Computed values

formula & case & theory & remark & result \\
\hline
amorphous MgSiO$_3$ network & reaction Mg-O + H2O → Mg-OH + H-O of one molecule with one Mg-O bond, for one 1.91 Å bond chosen for a low-energy transition state, attacked Mg bonded to 5 O, leaving O bonded to 1 Si and 2 Mg at 88° and 170° to that bond & PBE0-D3(BJ) on r²SCAN+rVV10 geometries & barely checked against measurements; a learned potential made the glass; other bonds change too; probably about 0.2 eV too low, to judge by coupled cluster on molecules; the search is unsure in glasses with a metal; includes the molecule's move from another atom, where it may react more easily; the attacked bond doesn't fully break & barrier height from the molecule's lowest-energy configuration adjacent to the bond 0.61 eV \\
amorphous SiO2 with 4.1 OH per nm², carrying the product of O-H* + Ru(dmpd)2 → O-Ru(dmpd)* + Hdmpd & reaction Ru(dmpd)* + H2 → RuH* + Hdmpd, in-plane cell area 1.45 nm² & optB88-vdW//r²SCAN+rVV10 & not checked against measurements; a spin crossing wasn't calculated; one patch of a glass that a learned potential made; the precursor's own reaction is doubtful; the slab has a lower form & surface reaction barrier starting from the adsorbed state 0.42 eV; transition-state energy relative to the separated reactants -0.07 eV \\
a-Si$_3$N$_4$ with 4.3 NH$_2$/nm² and 4.3 NH/nm² & reaction N-H* + MoO2(acac)2 → N-MoO2(acac)* + Hacac (MoO2(acac)2 = bis(acetylacetonato)dioxomolybdenum), in-plane cell area 2.33 nm² & optB88-vdW//r²SCAN+rVV10 & r2SCAN+rVV10 missed its lab check on barriers; a lower path may exist; its edge-sharing tetrahedra may be unusually reactive; one patch of a glass that a learned potential made; the slab has a lower form & surface reaction barrier starting from the adsorbed state 0.71 eV; transition-state energy relative to the separated reactants -0.65 eV \\
H/Si(110) surface, H-covered everywhere but the reaction site & reaction CH3* + H* → CH4(g) (recombinative desorption) at two top atoms that surface each other across a trough (Si-CH3 and Si-H), in-plane supercell area 1.25 nm² & RPBE//r²SCAN+rVV10 & r2SCAN+rVV10 missed its lab check on barriers & forward barrier from the beginning of the reaction path 2.80 eV; backward barrier from the adsorbed products 1.22 eV \\
amorphous HfO2 with 6.7 OH per nm² & reaction Ru(dmpd)2 → Ru(dmpd)* + dmpd* (Ru(dmpd)2 = bis(2,4-dimethylpentadienyl)ruthenium), 1.19 nm² cell & r²SCAN+rVV10 & this method missed its lab check on barriers; a lower path may exist; crowded by its periodic images; one patch of a glass that a learned potential made; other bonds change too; the saddle may be that of another motion & surface reaction barrier starting from the adsorbed state 2.97 eV; transition-state energy relative to the separated reactants 1.48 eV \\
clean TiN(100) surface & reaction [C5H7O2]* + Ru(dmbd)(CO)3 → [C5H7O2]Ru(dmbd)(CO)2* + CO (Ru(dmbd)(CO)3 = tricarbonyl(2,3-dimethylbutadiene)ruthenium) at a full inhibitor layer of acetylacetone (enol) (bound by Hacac → C5H7O2* + ½ H2; 3.4 per nm²), in-plane cell area 1.78 nm² & optB88-vdW//r²SCAN+rVV10 & not checked against measurements; from a constrained structure, not a true saddle; its electronic state is in doubt & surface reaction barrier starting from the adsorbed state 5.47 eV \\
hydroxylated α-Al2O3(0001), with 15.3 bridging OH per nm² & reaction O-H* + AlH3(NEtMe2) → O-AlH2(NEtMe2)* + H2 (first ligand exchange), 1.37 nm² cell & rev-vdW-DF2//r²SCAN+rVV10 & r2SCAN+rVV10 missed its lab check on barriers & barrier height referenced to the adsorbed state 0.64 eV; transition-state energy relative to the separated reactants -0.40 eV; backward barrier from the adsorbed products 0.91 eV \\
bare Mo(110) & reaction ZnEt2 → ZnEt* + Et* (ZnEt2 = diethylzinc), 1.12 nm² cell & optB88-vdW//r²SCAN+rVV10 & r2SCAN+rVV10 missed its lab check on barriers; the saddle may be that of another motion & surface reaction barrier starting from the adsorbed state 0.01 eV; transition-state energy relative to the separated reactants -1.67 eV \\